Q: What does GGA-PBE give for the (001) surface plane of cubic elemental tantalum in Im-3m, No. 229 (6.6 Å thick film)?
A: The surface energy γ is 2.7 J/m^2.
When Ta (Im-3m) is measured, the mean surface energy is 2.5 J/m² (solid-vapor, at the melting point).

Task: estimate the PET-MAD-S 1.6 (machine-learned potential) result for the (001) surface plane of C49 titanium disilicide (8.9 Å thick film).
Answer: surface energy γ 1.9 J/m^2

Task: estimate the GGA-PBEsol result for the (100) surface plane of monoclinic ordered Ga0.4Al0.6Sb in C2, No. 5 (4.9 Å thick film).
Answer: surface energy γ 0.9 J/m^2

Q: What does LDA give for the (100) surface plane of monoclinic Ni2Al5 in C2/m, No. 12 (13.3 Å thick film) (remark: doubtful: it includes the strain energy of another functional's geometry)?
A: The surface energy γ is 1.4 J/m^2.

Q: What does GGA-PBEsol give for the (100) surface plane of tetragonal RuPd2NiGe2 in P4/nmm, No. 129 (3.6 Å thick film)?
A: The surface energy γ is 1.6 J/m^2.

Task: estimate the LDA result for the (0001) surface plane of hexagonal Sc3Al in P63/mmc, No. 194 (5.0 Å thick film) (remark: doubtful: it includes the strain energy of another functional's geometry).
Answer: surface energy γ 1.5 J/m^2

Task: estimate the r²SCAN result for the (001) surface of PdTe2 in Pa-3 (13.5 Å film) (remark: doubtful: it includes the strain energy of another functional's geometry).
Answer: surface energy γ 0.3 J/m^2

Task: estimate the PET-OMat-S (machine-learned potential) result for the (11-20) surface plane of trigonal InBP2 in P3m1, No. 156 (3.6 Å thick film).
Answer: surface energy γ 0.1 J/m^2